Computed values

[HSE] diamond-cubic germanium, B–S defect pair (B_Ge–S_Ge), at the measured lattice, charge 0, spin 1/2, about Cs symmetry, nucleus: Ge with 4 Ge at 2.45 Å, 6.12 Å from the atom with the most spin, mean of 2 alike (remark: the isotropic part lacks core polarization): ⁷³Ge hyperfine principal value A1 (ordered by increasing magnitude) = -10.4 MHz, ⁷³Ge principal hyperfine coupling constant of intermediate magnitude = -10.6 MHz, principal ⁷³Ge HFCC of greatest magnitude = -13.7 MHz